compound, space group, functional, result
RbLaNb₂O₇, "Ima2, #46", GGA-PBEsol, magnetic moment 0.00 Bohr magnetons per atom
Na4TiS4, Pnma, r2SCAN+rVV10, E_form -1.43 eV per atom
TlPbOF, "Pmc2₁, #26", "r2SCAN, of the electrons alone, at long wavelengths", birefringence Δn 0.044; index of refraction 2.316
LaNi₂H₄, "P6/mmm, #191", r2SCAN meta-GGA, average volume per atom 10.0 Å3/atom
Tl₅S₂I, "P4/mbm, #127", HSE06 hybrid DFT, computed band gap Eg 0.72 eV
Pa3Ir3Sb4, I-43d, r2SCAN+rVV10, magnetic moment 0.00 Bohr magnetons per atom
Rb₃SeS₂, "P-62m, #189", r2SCAN+rVV10, computed Kane energy parameter of the lowest vertical band-to-band transition 0.00 eV
Y₂CBr₂, "P-3m1, #164", HSE06+D3, computed band gap Eg 1.51 eV